First-principles data

An O atom (neighbours Ga at 1.91 Å (which has 5 O), Zn at 1.91 Å (4 O), Ga at 1.92 Å (4 O); 3.11 Å from the defect) at an O vacancy (charge +1; the missing O was bonded to 1 In, 1 Ga and 2 Zn; nearest metals Zn at 1.6 Å, Ga at 1.9 Å, Zn at 2.3 Å, In at 3.0 Å and Ga at 3.2 Å) in amorphous InGaZnO4 was studied in DFT-r2SCAN (remark: not checked against measurements; a learned potential made the glass; the structure isn't a minimum in HSE06; this form is never the stable one in HSE06), where its isotropic ¹⁷O hyperfine coupling equals -65.0 MHz, its principal ¹⁷O hyperfine value (smallest in size) equals -47.0 MHz, its principal ¹⁷O hyperfine value (middle in size) equals -48.0 MHz and its principal ¹⁷O hyperfine value (largest in size) equals -100 MHz.